Calculated properties

hybrid DFT (HSE06) predicts that W4Nb5 (space group P-3m1) has a V/N of 16.8 Å3/atom. DFT (PBEsol) predicts that Pb2BaTe2Se (space group #71) has a V/N of 34.2 Å3/atom. EAM (force field) predicts that intermetallic TiMo (space group #12) has a V/N of 16.5 Å3/atom. rMS-RPBEl gives Cr2FeGaN (chromium iron gallium nitride) (space group #123) (remark: doubtful) a V/N of 11.2 Å3/atom.